Simulation summary

| crystal | symmetry | system | functional | remark | magnetic moment per atom [μB/atom] |
|---|---|---|---|---|---|
| Li4Co | #87 | - | HSE06 hybrid DFT | - | 0.39 |
| infinite-layer LaNiO2 | - | - | DFT (PBEsol) | - | 0.02 |
| hexagonal perovskite CsVCl3 | - | - | PBEsol+SOC | not the ground state | 0.60 |
| MnPtF6 | #148 | under uniaxial strain of +3% in the [11-20] direction, other dimensions fixed | DFT (PBEsol) | - | 0.00 |
| VZr2S6 | #162 | - | DFT-LDA | - | 0.11 |
| SrRuTeO6 | #149 | -1.6% axial strain in the [0001] direction | HSEsol | - | 0.22 |
| Sr2RuGaO6 | Fm-3m | - | SCAN+rVV10 | not the ground state | 0.30 |
| ZrTaMn2 | Cmmm | - | DFT (PBEsol) | doubtful: it relaxed to a cell whose proportions differ from the given one's by over 8% | 0.10 |
| V4SiTe8 | #216 | - | DFT (PBEsol) | - | 0.31 |
| SrCr2C2 | #139 | - | HSE06 hybrid DFT | - | 0.97 |
| ilmenite-type NaMnCl3 | - | under biaxial strain of +3% in the (11-20) plane | r2SCAN meta-GGA | - | 1.00 |
| HfMn2Pt9 | #164 | - | optB88-vdW | - | 0.71 |
| CoPdAg2In | #156 | +2.4% biaxial strain in (0001), no Poisson relaxation | r²SCAN+rVV10 | - | 0.43 |
| V2S5 | #15 | - | DFT (PBEsol) | - | 0.53 |
| Pd2NiSn | #225 | in the unit cell of Pd2AgSn | v2-sregTM | - | 0.00 |
| NiAlF6 | C2/m | on the lattice of PtAlF6 | r²SCAN+rVV10 | - | 0.12 |
| PdNiSb | #216 | in the unit cell of AuNiSb | r2SCAN meta-GGA | - | 0.00 |
| B2 TiCo | - | shear strain of +4.5% between the [001] and [110] directions | r2SCAN meta-GGA | - | 0.44 |
| Ru2Co2Ni | P2/m | -3% biaxial strain in the (001) plane | HSE06 hybrid DFT | - | 1.28 |
| TaCo5 | #65 | in the unit cell of TaRh5 | r²SCAN+rVV10 | - | 1.28 |
| AgCr2BiBr8 | #97 | - | DFT-LDA | not the ground state | 0.67 |
| YScCu | #107 | in the unit cell of YScAg | AM05 | - | 0.00 |
| TaMoS3Te | #156 | under biaxial strain of +2% in the (0001) plane | DFT-LDA | - | 0.00 |
| Fe2Cu3 | #139 | - | BLYP | - | 1.07 |
| CoPt4 | #87 | - | PBEsol+SOC | - | 0.56 |
| Ni3CuPt2 | #12 | - | DFT (PBEsol) | - | 0.40 |
| Cr2MoFe | #225 | in the unit cell of V2MoFe | DFT-LDA | - | 0.52 |
| KSmSe2 | #166 | under 0.5 GPa | SCAN+rVV10 | - | 1.25 |
| Co3AgC | Pm-3m | - | r²SCAN+SOC | - | 0.93 |
| MgMnNi2C | #123 | - | MVS | not the ground state | 0.46 |
| VF2Cl2 | #13 | under 4.5 GPa | LDA+U | - | 0.20 |
| LaCoNiAs2 | #22 | - | r2SCAN meta-GGA | doubtful: it relaxed to a cell whose proportions differ from the given one's by over 8% | 0.35 |